Calculated properties

| crystal | space group | method | net magnetic moment [μB/atom] |
|---|---|---|---|
| HfCoNiIn | F-43m | HSEsol | 0.50 |